Q: What does HSE06 give for oxygen interstitial near the interface between orthorhombic Hf$_{0.5}$Zr$_{0.5}$O$_2$(100) and amorphous SiO$_2$ (0.5 Å into the amorphous SiO2 from interface 2, bonded to 1 O + 1 Zr at charge 0, bonded to 1 Hf + 1 Si + 1 Zr at charge -2) (remark: one site in one model; this method missed its lab check)?
A: The thermodynamic transition level (0/-2) with respect to the valence band maximum of orthorhombic Hf$_{0.5}$Zr$_{0.5}$O$_2$ is 1.67 eV, the ε(0/-2) below the CBM of orthorhombic Hf$_{0.5}$Zr$_{0.5}$O$_2$ is 3.90 eV, the 0/-2 CTL referenced to the VBM of amorphous SiO$_2$ is 2.13 eV and the energy from the 0/-2 transition level up to the amorphous SiO$_2$ CBM is 5.34 eV.